DFT results

When the (100) surface of Ru5Ir4 (I4/mmm) (16.1 Å film) is calculated with HSE, the work function φ is 4.48 eV.
When a (110) slab of Hf-Au-Cu compound Hf2Au3Cu (P4mm, tetragonal) (9.8 Å slab) is calculated with r²SCAN, the work function φ is 4.47 eV.